First-principles data

Task: estimate the r2SCAN+rVV10 result for Sm(NO$_3$)$_3$·6H$_2$O in P-1.
Answer: 24 component of the elastic stiffness tensor in Voigt notation 7.7 GPa, 25 component of the elastic stiffness tensor in Voigt notation -3.5 GPa, 26 component of the elastic stiffness tensor in Voigt notation -3.5 GPa, 34 component of the elastic stiffness tensor in Voigt notation 1.8 GPa, 35 component of the elastic stiffness tensor in Voigt notation 0.7 GPa and 36 component of the elastic stiffness tensor in Voigt notation -1.9 GPa

Q: What does r2SCAN+rVV10 give for Pa$_3$ScK$_4$Te$_8$ in R-3m?
A: The occupation n_3p per K atom is 6.0, the centre of gravity of the occupied K 3p states with respect to the top of the valence band is -15.27 eV, the occupation n_3d per Sc atom is 1.7, the centre of gravity of the occupied Sc 3d states with respect to the top of the valence band is -3.02 eV, the occupation n_6d per Pa atom is 2.6 and the occupation n_5f per Pa atom is 1.9.

Q: What does r2SCAN meta-GGA give for Co$_2$HoB$_2$ in I4/mmm?
A: The average partial charge on holmium by Bader partitioning is 1.68 e, the average partial charge on cobalt by Bader partitioning is -0.22 e and the average partial charge on boron by Bader partitioning is -0.62 e.

Task: estimate the r2SCAN meta-GGA result for Pd$_8$CrMo$_2$ in C2/m.
Answer: occupation n_4d per Mo atom 5.1, molybdenum 4d band centre (filled states only, Fermi level at zero) -2.62 eV, occupation n_3d per Cr atom 4.8, chromium 3d band centre (filled states only, Fermi level at zero) -1.72 eV, occupation n_4d per Pd atom 9.2 and palladium 4d band centre (filled states only, Fermi level at zero) -3.10 eV

Task: estimate the r2SCAN meta-GGA result for Ni$_{15}$CrSb$_4$ in P4/mmm.
Answer: mean atomic volume 12 Å3/atom

Q: What does r2SCAN+rVV10 give for C$_{14}$H$_{15}$NO$_7$ in P2$_1$?
A: The occupation n_2p per C atom is 2.5, the centre of gravity of the occupied C 2p states with respect to the top of the valence band is -5.87 eV, the occupation n_1s per H atom is 0.6, the centre of gravity of the occupied H 1s states with respect to the top of the valence band is -6.05 eV, the occupation n_2p per O atom is 4.5 and the centre of gravity of the occupied O 2p states with respect to the top of the valence band is -4.65 eV.

Task: estimate the r2SCAN+rVV10 result for Be$_2$Te$_7$Cl$_6$ in Pnnm.
Answer: m$_e$* (DOS) 3.6 m₀, effective density of states in the conduction band at 300 K 1.7e+20 cm^-3, energy offset of the second conduction band from the first 0.00 eV, hole effective mass m$_h$* 1.2 m₀, m*$_{DOS}$,h 1.9 m₀ and 300 K effective density of valence-band states N$_V$ 6.8e+19 cm^-3

Q: What does HSE06 hybrid DFT give for C16H14ClNO3S in P1?
A: The calculated energy gap is 3.3 eV.

Q: What does r2SCAN meta-GGA give for IrPS in Pca2$_1$?
A: The m$_e$* (DOS) is 0.61 m₀, the effective density of states in the conduction band at 300 K is 1.2e+19 cm^-3, the energy offset of the second conduction band from the first is 0.90 eV, the hole effective mass m$_h$* is 0.79 m₀, the m*$_{DOS}$,h is 1.8 m₀ and the 300 K effective density of valence-band states N$_V$ is 5.9e+19 cm^-3.

Task: estimate the r2SCAN+U result for NbCrF$_6$ in P-1.
Answer: Nb quadrupolar coupling constant C$_Q$ (absolute value) 35.8 MHz and Nb NQR frequency ν$_{NQR}$ (highest line) 5.95 MHz

Q: What does r2SCAN meta-GGA give for Mg2PdAu in P4/mmm?
A: The 11 component of the elastic stiffness tensor in Voigt notation is 160 GPa, the 12 component of the elastic stiffness tensor in Voigt notation is 43.4 GPa, the 13 component of the elastic stiffness tensor in Voigt notation is 91.3 GPa, the 33 component of the elastic stiffness tensor in Voigt notation is 114 GPa, the 44 component of the elastic stiffness tensor in Voigt notation is 61.6 GPa and the 66 component of the elastic stiffness tensor in Voigt notation is 15.5 GPa.

Q: What does r2SCAN+U give for CrHgAsO$_6$ in P312?
A: The mean atomic volume is 11 Å3/atom.

Task: estimate the r2SCAN meta-GGA result for Hf$_3$PN$_6$ in Cmc2$_1$.
Answer: P–N nearest-neighbor distance 1.62 Å and Hf–N nearest-neighbor distance 2.11 Å

Task: estimate the HSE06 hybrid DFT result for Mo$_2$GaKO$_8$ in C2/c.
Answer: calculated energy gap 5.4 eV

Task: estimate the r2SCAN meta-GGA result for ZrRuPtZn in F-43m.
Answer: L* (CIELAB colour) 73, color coordinate a* 3, b* -3 and colour coordinate C* (CIELAB) 4

Q: What does r2SCAN+rVV10 give for UNiKTe$_3$ in Cmcm?
A: The uranium 5f band centre (filled states only, Fermi level at zero) is -0.59 eV, the occupation n_5s per Te atom is 1.7, the tellurium 5s band centre (filled states only, Fermi level at zero) is -10.94 eV, the occupation n_5p per Te atom is 4.5 and the tellurium 5p band centre (filled states only, Fermi level at zero) is -2.61 eV.